{"formula": "bare C54-TiSi2(001)", "case": "reaction hexyne → C6H9* + H* (by C-H scission; hexyne = 3-hexyne), 1.57 nm² cell, gas at 10 Pa", "xc": "transition-state theory on rev-vdW-DF2//r2SCAN+rVV10", "remark": "this method missed its lab check on sticking probabilities; the adsorbed molecule has a nearly broken bond; the slab has a lower form", "Arrhenius activation energy of the reaction from the adsorbed state (250 °C) [eV]": 0.51, "log10 of the rate constant of the reaction from the adsorbed state in s⁻¹ (250 °C)": 8.1}
{"formula": "methylated a-SiO2 (SiOCH model) with 2.8 Si-CH3 and 1.4 OH per nm²", "case": "reaction [C4H9O3P]H* + MoO2Cl2 → [C4H9O3P]MoO2Cl* + HCl at a full inhibitor layer of butylphosphonic acid (bound by BuPO3H2 + OH* → PC4H10O3* + H2O; 0.7 per nm²), 1.45 nm² slab cell, gas phase at 10 Pa", "xc": "transition-state theory on ωB97M-V//r2SCAN+rVV10", "remark": "not checked against measurements; from a constrained structure, not a true saddle; one patch of a glass that a learned potential made; the constraint may raise the top; the slab may have a lower form; with estimated vibrations", "Arrhenius activation energy of the reaction from the adsorbed state (400 °C) [eV]": 0.65, "log10 of the rate constant of the reaction from the adsorbed state in s⁻¹ (400 °C)": 8.4, "log10 of the reaction probability per collision (400 °C)": -3.1}
{"formula": "clean TiN(100) surface", "case": "reaction WCl5 → WCl4* + Cl*, 1.16 nm² slab cell, gas phase at 10 Pa", "xc": "transition-state theory on r2SCAN+rVV10", "remark": "this method missed its lab check on sticking probabilities", "Arrhenius activation energy of the reaction from the adsorbed state (250 °C) [eV]": 0.93, "log10 of the prefactor of the reaction from the adsorbed state in s⁻¹ (250 °C)": 12.8, "log10 of the rate constant of the reaction from the adsorbed state in s⁻¹ (250 °C)": 3.8, "log10 of the reverse rate constant in s⁻¹ (250 °C)": 2.7, "log10 of the forward rate per site in s⁻¹, ignoring the reverse reaction (250 °C)": 3.6}
{"formula": "bare (110) face of tungsten", "case": "reaction Hf(OtBu)4 → C16H35HfO4* + H* (by C-H scission; Hf(OtBu)4 = tetrakis(tert-butoxo)hafnium) at a full inhibitor layer of bis(dimethylamino)dimethylsilane (bound by SiMe2(NMe2)2 → SiC4H12N* + C2H6N*; 1.3 per nm²), less one molecule per cell,, 1.48 nm² slab cell, gas phase at 10 Pa", "xc": "transition-state theory on rev-vdW-DF2//r2SCAN+rVV10", "remark": "not checked against measurements; crowded by its periodic images; with estimated vibrations", "Arrhenius activation energy of the reaction from the adsorbed state (250 °C) [eV]": 0.67, "log10 of the rate constant of the reaction from the adsorbed state in s⁻¹ (250 °C)": 6.6}